hydroxylated m-HfO<sub>2</sub>(-111) surface (OH coverage: 2.3 nm⁻² terminal, 2.3 nm⁻² bridging), band of the O-H stretch of hydrogen-bonded OH bonded to two Hf (2 modes per cell) at the reacting site before the step O-H* + MoO2Cl2 → O-MoO2Cl* + HCl, 1.3 nm² cell by r2SCAN+rVV10 (remark: such values missed their lab check in r2SCAN+rVV10) → intensity-weighted average harmonic wavenumber 3110 cm-1, harmonic wavenumber ν̃ of the deuterated analogue (D instead of H) 2269 cm-1
H-terminated Si(110) (apart from the reaction site), band of the wag of SiH2 bonded to Cl and Si (one mode per cell) at the reacting site after the step SiH2Cl2(g) → SiH2Cl* + Cl* (at two bonded surface atoms (bare Si and bare Si)), 1.3 nm² cell by r2SCAN+rVV10 (remark: the product may have lower forms) → harmonic frequency 809 cm-1, harmonic wavenumber ν̃ of the deuterated analogue (D instead of H) 605 cm-1
2H-WS2 (P63/mmc), Cl on S's site next to N on S's site, 2H polytype, at the measured lattice, charge 0, C3v symmetry, local vibrational mode: the 3rd highest of 3, mostly of atoms other than the defect's N, in a phonon gap by PBEsol (remark: its lab check passed, but had no case like this) → harmonic vibrational frequency 195 cm-1
amorphous SiO<sub>2</sub> with 4.1 OH/nm², band of the symmetric Si-C stretch of CH3 bonded to Si (mixed with the motion of the slab's own bonds; one mode per cell) at the reacting site after the step O-H* + SiMe3(OEt) → O-SiMe3* + EtOH, 1.5 nm² cell by r2SCAN+rVV10 (remark: such values missed their lab check in r2SCAN+rVV10; one small patch, and a learned potential made the glass; the product may have lower forms; less sure, as it couples to atoms that were held) → harmonic frequency 599 cm-1, harmonic wavenumber ν̃ of the deuterated analogue (D instead of H) 547 cm-1
4H-carborundum (#186), C<sub>Si</sub>, 4H polytype, charge 0, C3v symmetry, local vibrational mode: the 2nd highest of 3, 2-fold degenerate, in a phonon gap by HSE06 at r2SCAN's lattice (remark: its lab check passed, but had no case like this) → harmonic vibrational frequency 725 cm-1
gaseous VS2, name: vanadium disulfide by ωB97X-D3(BJ) → harmonic frequency ω_1 (of 3 modes, lowest first) 166 cm-1, harmonic frequency ω_2 (of 3 modes, lowest first) 591 cm-1, harmonic frequency ω_3 (of 3 modes, lowest first) 644 cm-1
hafnium(IV) silicate (#141), H<sub>i</sub>–P<sub>Si</sub> complex, charge -2, C1 symmetry, local vibrational mode: the highest of 2, mainly a stretch of Si-H by PBEsol at r2SCAN's lattice (remark: the structure may be metastable in r2SCAN; rough, as the stretch pulls hard on its neighbours) → harmonic vibrational frequency 2006 cm-1
gallium mononitride, N<sub>i</sub>–Fe<sub>Ga</sub> complex, charge -1, Cs symmetry, local vibrational mode: the 3rd highest of 3, in a phonon gap by r2SCAN (remark: its lab check passed, but had no case like this) → harmonic vibrational frequency 468 cm-1, harmonic vibrational frequency with the defect's ¹⁴N replaced by ¹⁵N 461 cm-1, ω<sub>harm</sub> (¹⁴N → ¹⁵N at an N 1.40 Å from the defect N) 463 cm-1
rhombohedral perovskite lanthanum aluminium oxide, H<sub>i</sub>–V<sub>O</sub> complex, charge +1, C2 symmetry, local vibrational mode: the 3rd highest of 3 by r2SCAN (remark: the H fills the vacancy) → harmonic vibrational frequency 961 cm-1, harmonic wavenumber for a supercell of 80 lattice sites with single-k-point sampling 963 cm-1
(0001)-oriented β-Si<sub>3</sub>N<sub>4</sub> with 6.0 NH<sub>2</sub> and 6.0 NH surface species per nm², band of the bend of NH bonded to two Si (one mode per cell) at the reacting site before the step N-MoF5* + N2H4 → N-MoF4(NHNH2)* + HF (earlier: MoF6 binds at N-H and loses F as HF; one surface proton had also moved), 1.5 nm² cell by r2SCAN+rVV10 (remark: such values missed their lab check in r2SCAN+rVV10) → harmonic frequency 1227 cm-1, harmonic wavenumber ν̃ of the deuterated analogue (D instead of H) 1025 cm-1
adsorbate-free Ru(0001), band of the antisymmetric Si-C stretch of CH3 bonded to Ru and Si (one mode per cell) at the reacting site before the step Cl* + SiMe3* → SiMe3Cl (earlier: SiMe3Cl dissociates at its bond to Cl), 1.0 nm² cell by PBEsol (remark: such values missed their lab check in r2SCAN+rVV10) → harmonic frequency 611 cm-1
gaseous GaBr3⁺, doublet, cation of: gallium tribromide by ωB97X-D3(BJ) → harmonic frequency ω_1 (of 6 modes, lowest first) 66 cm-1, harmonic frequency ω_2 (of 6 modes, lowest first) 90 cm-1, harmonic frequency ω_3 (of 6 modes, lowest first) 124 cm-1, harmonic frequency ω_4 (of 6 modes, lowest first) 228 cm-1, harmonic frequency ω_5 (of 6 modes, lowest first) 244 cm-1, harmonic frequency ω_6 (of 6 modes, lowest first) 437 cm-1